When the gas-phase ligand exchange Pt(CH3)2(cod) + Al(CH3)2Cl → Pt(CH3)(cod)Cl + Al(CH3)3 (cod: 1,5-cyclooctadiene) is calculated with PBE0-D3(BJ)//ωB97X-D3(BJ) (remark: not checked against measurements), the enthalpy change of the reaction at 298 K is 49.7 kJ/mol.

When the bimolecular abstraction CuCl + GeH3 → Cu + GeH3Cl in the gas phase is calculated with ωB97M-V//ωB97X-D3(BJ) (remark: this method missed its lab check on transition metals' reaction enthalpies), the enthalpy change of the reaction at 298 K is -37.3 kJ/mol, the free enthalpy of reaction Δ_rG at 100 °C and 1 bar is -23.4 kJ/mol, the free enthalpy of reaction Δ_rG at 200 °C and 1 bar is -19.7 kJ/mol, the free enthalpy of reaction Δ_rG at 300 °C and 1 bar is -16.0 kJ/mol and the free enthalpy of reaction Δ_rG at 400 °C and 1 bar is -12.4 kJ/mol.